* P<sub>9</sub>Se<sub>66</sub>Te<sub>25</sub> glass: r2SCAN with HSE06's shift (remark: a learned potential made the glass) index of refraction (n) for 1550 nm light 3.328
* 50PbO-50TiO<sub>2</sub> glass (mol%): r2SCAN with HSE06's shift (remark: a learned potential made the glass) calculated Tauc band gap 3.50 eV, index of refraction (n) for 633 nm light 2.357
* 55ZnO-28SiO<sub>2</sub>-17SnO<sub>2</sub> glass (mol%): r2SCAN with HSE06's shift (remark: a learned potential made the glass) index of refraction (n) for 633 nm light 1.836
* 74.2SiO<sub>2</sub>-18.2Al<sub>2</sub>O<sub>3</sub>-7.5Y<sub>2</sub>O<sub>3</sub> glass (mol%): HSE06 (remark: a learned potential made the glass) calculated bandgap energy with band tails included 5.47 eV
* Si<sub>0.76</sub>Zr<sub>0.16</sub>B<sub>0.08</sub>O<sub>0.603</sub>N<sub>0.905</sub> glass: r2SCAN+rVV10 (remark: a learned potential made the glass) density ρ 3.187 g/cm³, Young's modulus of elasticity 150 GPa, mean cationic coordination number ⟨CN⟩ 4.19, mean bond distance 1.784 Å, E<sub>form</sub> -1.83 eV per atom
* Ge<sub>36</sub>Sb<sub>14</sub>S<sub>50</sub> glass: r2SCAN+rVV10 (remark: a learned potential made the glass) density ρ 3.881 g/cm³, Young's modulus of elasticity 31.6 GPa, mean coordination number ⟨r⟩ 2.87, mean bond distance 2.405 Å, E<sub>form</sub> -0.164 eV per atom
* amorphous Co51B32Fe17: r²SCAN (remark: a learned potential made the glass) density ρ 7.768 g/cm³, mean coordination number ⟨r⟩ 11.8, mean bond distance 2.350 Å, E<sub>form</sub> -0.0282 eV per atom
* amorphous Zr28Hf27La23Ti22 oxide: r2SCAN+rVV10 (remark: a learned potential made the glass) density ρ 6.487 g/cm³, Young's modulus of elasticity 124 GPa, mean cationic coordination number ⟨CN⟩ 6.48, mean bond distance 2.189 Å, E<sub>form</sub> -3.65 eV per atom
* 88.9TiO<sub>2</sub>-11.1Bi<sub>2</sub>O<sub>3</sub> glass (mol%): r2SCAN with HSE06's shift (remark: a learned potential made the glass) calculated Tauc band gap 3.77 eV, index of refraction (n) for 633 nm light 2.448
* amorphous Ge20Sb5Se46Te29: r2SCAN with HSE06's shift (remark: a learned potential made the glass) index of refraction (n) for 1550 nm light 3.026
* amorphous Zr37La36Hf27 oxynitride with 30% N: r2SCAN with HSE06's shift (remark: a learned potential made the glass) calculated Tauc band gap 3.42 eV, index of refraction (n) for 633 nm light 2.330
* 34.6B<sub>2</sub>O<sub>3</sub>-46.2SiO<sub>2</sub>-19.2Y<sub>2</sub>O<sub>3</sub> glass (mol%): r2SCAN+rVV10 (remark: a learned potential made the glass) density ρ 3.017 g/cm³, Young's modulus of elasticity 64.7 GPa, mean cationic coordination number ⟨CN⟩ 4.26, mean bond distance 1.823 Å, E<sub>form</sub> -3.01 eV per atom
* Si<sub>20</sub>S<sub>80</sub> glass: r2SCAN+D3 (remark: a learned potential made the glass) E<sub>form</sub> -0.364 eV per atom
* Si<sub>0.43</sub>Ta<sub>0.37</sub>La<sub>0.2</sub>O<sub>1.042</sub>N<sub>0.695</sub> glass: HSE06 (remark: a learned potential made the glass) calculated bandgap energy with band tails included 3.44 eV
* amorphous Ta50Ti32Bi18 oxide: r2SCAN with HSE06's shift (remark: a learned potential made the glass) calculated Tauc band gap 4.07 eV, index of refraction (n) for 633 nm light 2.261
* 59.2MgO-18.3Al<sub>2</sub>O<sub>3</sub>-22.5SiO<sub>2</sub> glass (mol%): a learned potential density ρ 2.803 g/cm³, number density (ρ<sub>N</sub>) 83.55 atoms/nm³, mean cationic coordination number 4.493